Calculated properties

Q: What does r2SCAN give for LaAlP<sub>2</sub>O<sub>6</sub> [R-3m] (under 10 GPa pressure) (remark: doubtful)?
A: The hole effective mass (harmonic mean over directions) is 2.805 m_e.

Q: What does PBEsol give for Fr<sub>2</sub>PtF<sub>5</sub> [P4/mmm]?
A: The ΔH<sub>f</sub> is -2.07 eV/atom.

Task: estimate the r2SCAN result for InCuAl<sub>2</sub>O<sub>4</sub> [P-6m2] (-2.25% strain applied along the [11-20] axis) (remark: doubtful: so small a gap may close between the k-points).
Answer: theoretical band gap E<sub>g</sub> 0.06 eV

Task: estimate the PET-OMat-S (machine-learned potential) result for LuPt2Al2 [P4/nmm] (-2% uniaxial strain along [110]).
Answer: volume 18.0 Å³ per atom

Q: What does HSE06 give for Cu<sub>2</sub>ZnSnS<sub>4</sub> (CZTS) [Fmm2]?
A: The theoretical min. direct gap is 1.204 eV.

Q: What does PET-MAD-S 1.6 (machine-learned potential) give for Lu<sub>6</sub>O<sub>3</sub>N<sub>2</sub> [C2/m] (under biaxial strain of +1.5% in the (100) plane, other dimensions fixed)?
A: The energy difference ΔE with respect to the unstrained lattice is 6.766 meV/atom and the mean biaxial stress (tension positive) is 4.817 GPa.

Task: estimate the BLYP result for InS (indium monosulfide) [Pnnm] (+3% shear, axes [010] and [001]).
Answer: conduction-band effective mass 0.34 m_e
Experiment gives unstrained InS (orthorhombic, Pnnm) an electron mass of 0.4 m_e.

Task: estimate the BLYP result for WMoPt2 [Cmmm].
Answer: ΔH<sub>f</sub> -0.20 eV/atom